Calculated properties

Crystal  Space group  Method  Crystal density [g/cm^3]  Energy above the lowest-energy combination of other phases [meV atom⁻¹]  Atomisation energy per atom [eV per atom]  DOS at EF [per eV per atom]
Tc₆IrSi  P6̄m2, hexagonal  DFT-r2SCAN  12.04  84  6.37  0.75
Ag₄Au₃Cd₄  Immm, orthorhombic  DFT-r2SCAN  12.13  16  2.50  0.26